Computed values

[PBE] C40 NbSi2 (space group P6_422), (0001)-oriented surface, 6.6 Å slab: calculated energy band gap = 0.00 eV; vs measured: bulk NbSi2 (P6222): band gap 0 eV (a metal, no gap)